According to RPBE at r2SCAN's lattice, the complex formed by a Ca substitutional on Ga and a Si substitutional on Ga in wurtzite gallium nitride (P6₃mc) (charge 0, C1 symmetry, local vibrational mode: the highest of 9, mainly a stretch of N-Si) has a harmonic vibrational wavenumber of 876 cm-1.

According to HSE06, Cu on Zn's site next to Li on Zn's site in wurtzite ZnO (P63mc) (charge -1, spin 1/2, about Cs symmetry, nucleus: Li with 4 O at 1.96 to 2.03 Å, part of the defect, 3.12 Å from the atom with the most spin) has a ⁷Li Fermi contact coupling A_iso of 0.01 MHz, a ⁷Li dipolar hyperfine coupling T (A∥ = a_iso + 2T) of 1.00 MHz, a nuclear quadrupole coupling constant of lithium-7 of -0.03 MHz and an atomic spin population (Voronoi partitioning) of 0.001 electrons.

According to HSE06, the complex formed by a monovacancy and a H interstitial in alpha-germanium (at the measured lattice, charge -2, spin 1/2, about Cs symmetry, nucleus: Ge with 4 Ge at 2.45 to 2.46 Å, 4.31 Å from the atom with the most spin, mean of 2 alike) (remark: probably depends on the cell's size; sensitive to the k-mesh; the isotropic part lacks core polarization) has an isotropic hyperfine coupling A_iso of the ⁷³Ge nucleus of -4.01 MHz and a uniaxial part (A∥ − A_iso)/2 of the Ge-73 hyperfine tensor of -1.05 MHz.

At the HSE06 level, the Te–vacancy pair in silicon-I (charge 0, spin 1, about C3v symmetry, nucleus: Si with 4 Si at 2.36 Å, 3.95 Å from the atom with the most spin, mean of 3 alike) (remark: the ground state is unsure; the isotropic part lacks core polarization) shows a smallest-magnitude principal value of the ²⁹Si hyperfine tensor of -6.85 MHz, a middle principal silicon-29 HFC value by magnitude of -7.02 MHz and a ²⁹Si HF tensor principal value Aii (largest in magnitude) of -11.4 MHz.

At the PBEsol ΔSCF on r2SCAN+rVV10 geometries level, an O atom (bonded to 3 Ga of the surface) of reacted N2O (split into N2 (with no bond to the surface) and O (on Ga)) on clean GaAs(110) (coverage 0.74 per nm²) (remark: not checked against measurements; other products may be lower) shows an O 1s XPS chemical shift referenced to the O atom bonded to N in the free N₂O molecule of -6.65 eV.

At the LAK on r2SCAN geometries level, an O atom (bonded to 1 In and 2 Ga; 2.85 Å from the defect) at an O vacancy holding one H (charge -1; as H on metal; the missing O was bonded to 1 In and 3 Ga; nearest metals Ga at 1.7 Å, Ga at 1.9 Å, Ga at 2.2 Å, In at 2.5 Å and Ga at 3.4 Å) in In-Ga-O in the amorphous phase (In:Ga at. ratio 1:2) (remark: such values missed their lab check; a learned potential made the glass; it may ionize in a larger cell; metals trap two of the electrons, and in HSE06 such forms are almost never as stable as charge +1) shows a C_Q (e²qQ/h) of ¹⁷O of 4.56 MHz.

At the r2SCAN+rVV10 level, a surface In atom (bonded to 5 O, and to O of the adsorbate; 1.4 Å below the adsorbate-free surface's top heavy atom; one of 2 alike) beside reacted HCOOH (split into CHO2 (on In) and H (on O)) on surface-hydroxylated bixbyite-structured In₂O₃(111) bearing 3.4 bridge-bonded OH per nm² (coverage 0.56 per nm²) (remark: other products may be lower) shows a smallest bonded In–O distance of 2.12 angstrom, a longest In–O bond of 2.27 angstrom and a d(In–O_ads) of 2.29 angstrom.

According to rev-vdW-DF2, the reaction Cu(hfac)(cod)* → Cu(cyclo[CCH2CH2CHCHCH2CH2CH])(hfac)* + H* on Al-terminated θ-CuAl2(001) precovered with 13.7 H per nm² (1.83 nm² cell, cod: 1,5-cyclooctadiene, hfac: hexafluoroacetylacetonate) (remark: the barrier may be too high, as the path starts above the reactants' lowest state; the surface itself rearranges; the layer rearranges into a higher form than its reference, and a lower one may exist; may include a further rebuilding of the surface; a lower path, on which other bonds change too, may exist) has a stretched C-H bond length in the TS geometry (bond breaking) of 1.51 angstrom, an imaginary frequency of the transition state (magnitude, rigid slab) of 1010 cm-1, a net atomic Bader charges summed over the adsorbate in the transition state of -2.59 e and a zero-point energy contribution to the forward activation barrier of -0.21 eV.

At the DD-r2SCAN level, the complex formed by a Ti substitutional on Hf and a N interstitial in m-hafnium oxide (net spin 0 μB at charge +3 and 1 μB at charge +2, in a metastable form at charge +2) (remark: it has rearranged away from the named sites) shows a (2+/3+) defect level above the top of the valence band of 3.52 eV and a (2+/3+) defect level below the bottom of the conduction band of 3.06 eV.

According to DD-RSH-CAM, a vanadium substitutional on Al in ordered Ga₀.₈₇₅Al₀.₁₂₅As (F4̄3m) (an ordered alloy) (remark: this method missed its lab check) has a most positive stable charge state of 0.00 e and a minimum stable charge q_min of -1 e.

According to r2SCAN, an O atom (bonded to 1 In and 2 Ga; 3.68 Å from the defect) at an O vacancy with one H 2.4 Å away (charge -1; as H on metal; the missing O was bonded to 3 Ga; the metals nearest to the vacant site are Ga at 1.4 Å, Zn at 2.0 Å, Ga at 2.3 Å, Zn at 3.0 Å and Ga at 3.2 Å) in amorphous phase of In-Ga-Zn-O with 1:2:1 cation stoichiometry (remark: such values missed their lab check; a learned potential made the glass; metals trap two of the electrons, and in HSE06 such forms are almost never as stable as charge +1) has a C_Q (e²qQ/h) of ¹⁷O of 5.64 MHz and a quadrupolar asymmetry of 0.53.

At the LC-ωPBE-D3(BJ)/SMD//B3LYP-D4 level, the aqueous cleavage of the Ge-O bond of Ge(SiH3)3-OH (a cluster model of SiGe) by H3PO4 (3 further explicit waters, etchant at 1 mol/L, direct path with no adduct) (remark: this method missed its lab check) shows a ΔG‡ at 25 °C (maximum rise in G from the reactants or any prior minimum) of 45.9 kJ mol⁻¹ and a common logarithm of the transition-state theory (TST) rate per bond per second in 1 molar etchant at 25 °C of 4.7.